Calculated properties

Within a model fitted to full electron-phonon transport (PBEsol, on bands fitted to HSE06's, with spin-orbit coupling), GaAlTe2 (P63mc) (carriers: electrons) is found to have a best power factor with electrons, as a mean over directions, by a model fitted to full matrix elements of 14 μW/(cm K²).